bare rutile GeO2(110), etch step ClF3(g) → ClF2 (on 1 O) + F (on 1 Ge) (ClF3 breaking its Cl-F bond), 1.07 nm² cell by r²SCAN+rVV10 (remark: sensitive to the slab's thickness) => vibrational zero-point correction to ΔE_ads of the unreacted molecule 0.04 eV, ΔE_ZPE for forming the product from the separated reactants 0.04 eV
platinum at the coincidence interface joining Cu(111) to a graphene bilayer, 1 solute atom/0.66 nm², supercell matching 12:13 surface cells, rotation θ = 16.1°, ε(graphene) = -1.5%, -1.5% by RPBE+D4 (remark: the same calculation in r2SCAN missed its lab check; an idealized interface, with no sites tried inside the graphene) => Rice-Wang change in work of separation per solute atom, solute on the Cu fracture surface (negative if embrittling) 0.09 eV
gas-phase conversion of In(CH3O)(CH3)2 to In(CH3O)2(CH3) via protonolysis by CH3OH with release of CH4 by PBE0-D3(BJ)//ωB97X-D3(BJ) => ΔrH(298 K) -42.6 kJ mol⁻¹
heavily S-doped GaAlAs2 (P-4m2) with 3.12% substitution on the As sublattice (6.8×10²⁰ cm⁻³), ordered alloy, periodic dopants in charge state q = 0, undoped lattice parameters from r2SCAN, w/o SOC by HSE06 on r²SCAN geometries (remark: this method missed its lab check) => optical effective mass along the c axis (undoped host, rigid bands, same electron concentration) 0.368 m₀, optical effective mass for E ⊥ c (pure host, rigid bands, equal electron count) 0.307 m₀